ReMoO₆ (P42₁2) | PBEsol | volume per atom: 13.5 Å3/atom
Ge₅Si (P3m1), at 1.5 GPa | GFN1-xTB (tight binding) | volume per atom: 23.5 Å3/atom